Computed values

ReO3 (Cmcm) by DFT-PBE → formation energy per atom -1.5 eV atom⁻¹ [measured: ReO3 (Pm-3m): formation enthalpy = -146 kcal/mol (large uncertainty, corrected for incomplete combustion, combustion calorimetry)]
ZnPtSc (Cmcm, no. 63) by DFT-r2SCAN → formation energy per atom -1.0 eV atom⁻¹